Computed values

1. Hg3S2Se (P-4m2), P-4m2 order with 44% unlike pairs: Stillinger-Weber (force field) energy per atom referenced to the P-4m2-ordered phase with 22% unlike pairs -0.183 meV per atom